{"formula": "C-doped SiGe (F-43m, 3.7×10²⁰ cm⁻³, 1.56% of Ge sites substituted)", "case": "neutral dopants periodically arranged in the ordered alloy, cell fixed to the undoped r2SCAN one, site point group -43m", "xc": "r²SCAN", "remark": "not checked against measurements", "average bond length around C [Å]": 2.034, "off-centre displacement of carbon [Å]": 0.00, "mean bond distance between the atom to be replaced and its first neighbours in the perfect host crystal [Å]": 2.402}